{"compound": "Ru", "space_group": "P63/mmc", "system": "free-standing 0.7 nm thick (10-10) film, 6 atomic layers, both faces Ru-terminated and cut 0.78 Å above the next layer, with 8.7 H atoms/nm² adsorbed in an ordered layer on the top face, 300 K, current along [1-210]", "method": "r2SCAN", "remark": "not checked against measurements; magnetic here, unlike the bulk, perhaps spuriously; functionals differ widely on its moments", "ballistic conductance per unit width at E − EF = -0.2 eV [G₀/nm]": 13.8, "ballistic conductance per unit width at E − EF = -0.1 eV [G₀/nm]": 13.7, "ballistic conductance per unit width at E − EF = +0.1 eV [G₀/nm]": 13.9, "ballistic conductance per unit width at E − EF = +0.2 eV [G₀/nm]": 14.4}
{"compound": "ruthenium aluminide", "space_group": "Pm3̄m", "system": "suspended (100)-oriented film, 1.04 nm in thickness,, 7-atomic-layer slab, Al termination on both surfaces, ordered Cl overlayer adsorbed on the upper one at a coverage of 5.6 atoms/nm², 300 K, current ∥ [010]", "method": "r2SCAN", "remark": "not checked against measurements", "width-normalized ballistic conductance [G₀/nm]": 10.1, "specific ballistic conductance Gb/A [×10¹⁵ S/m²]": 0.752, "conductance per unit cross section relative to bulk in the ballistic limit": 0.594, "conductivity ratio σ/σ_bulk assuming equal, constant relaxation times": 0.482, "G_bal/G_bal,clean along the same crystal direction": 0.996}
{"compound": "molybdenum", "space_group": "Im3̄m", "system": "suspended (110)-oriented film, 2.9 nm in thickness,, 13 monolayers, 300 K, transport along [11̄1̄]", "method": "r2SCAN", "remark": "not checked against measurements", "ballistic conductance per unit width at E − EF = -0.2 eV [G₀/nm]": 43.6, "ballistic conductance per unit width at E − EF = -0.1 eV [G₀/nm]": 45.3, "ballistic conductance per unit width at E − EF = +0.1 eV [G₀/nm]": 48.2, "ballistic conductance per unit width at E − EF = +0.2 eV [G₀/nm]": 51.4}
{"compound": "platinum", "space_group": "Fm3̄m", "system": "suspended (100)-oriented film, 1.76 nm in thickness,, 9 monolayers, 300 K, transport along [011]", "method": "PBEsol", "remark": "not checked against measurements", "ballistic conductance per unit width at E − EF = -0.2 eV [G₀/nm]": 39.7, "ballistic conductance per unit width at E − EF = -0.1 eV [G₀/nm]": 39.1, "ballistic conductance per unit width at E − EF = +0.1 eV [G₀/nm]": 33.4, "ballistic conductance per unit width at E − EF = +0.2 eV [G₀/nm]": 30.3}
{"compound": "molybdenum phosphide", "space_group": "P6̄m2", "system": "suspended (101̄0)-oriented film, 3.08 nm in thickness,, 22 atomic layers thick, inequivalent surfaces, P termination on top, current in the [0001] direction at 300 K", "method": "RPBE on rescaled r²SCAN geometries", "remark": "not checked against measurements", "width-normalized ballistic conductance [G₀/nm]": 22.7, "specific ballistic conductance Gb/A [×10¹⁵ S/m²]": 0.566, "conductance per unit cross section relative to bulk in the ballistic limit": 0.769, "conductivity ratio σ/σ_bulk assuming equal, constant relaxation times": 0.571}
{"compound": "NiSi", "space_group": "Pnma", "system": "free-standing 1.84 nm thick (010) film, 11 atomic layers, with 3.5 H atoms/nm² adsorbed in an ordered layer on the top face, 300 K, current along [001]", "method": "PBEsol on rescaled r²SCAN geometries", "remark": "not checked against measurements", "width-normalized ballistic conductance [G₀/nm]": 8.35, "specific ballistic conductance Gb/A [×10¹⁵ S/m²]": 0.353, "conductance per unit cross section relative to bulk in the ballistic limit": 0.691, "conductivity ratio σ/σ_bulk assuming equal, constant relaxation times": 0.399, "G_bal/G_bal,clean along the same crystal direction": 0.765}
{"compound": "WSi2", "space_group": "I4/mmm", "system": "free-standing 0.78 nm thick (001) film, 6 atomic layers, both faces Si-terminated and cut 1.29 Å above the next W layer, 300 K, current along [110]", "method": "RPBE on rescaled r²SCAN geometries", "remark": "not checked against measurements", "ballistic conductance per unit width at E − EF = -0.2 eV [G₀/nm]": 7.26, "ballistic conductance per unit width at E − EF = -0.1 eV [G₀/nm]": 5.40, "ballistic conductance per unit width at E − EF = +0.1 eV [G₀/nm]": 6.74, "ballistic conductance per unit width at E − EF = +0.2 eV [G₀/nm]": 6.77}
{"compound": "copper", "space_group": "Fm3̄m", "system": "suspended (110)-oriented film, 1.14 nm in thickness,, 9 monolayers, 300 K, transport along [001]", "method": "r2SCAN", "remark": "not checked against measurements", "ballistic conductance per unit width at E − EF = -0.2 eV [G₀/nm]": 13.9, "ballistic conductance per unit width at E − EF = -0.1 eV [G₀/nm]": 14.0, "ballistic conductance per unit width at E − EF = +0.1 eV [G₀/nm]": 14.2, "ballistic conductance per unit width at E − EF = +0.2 eV [G₀/nm]": 14.4}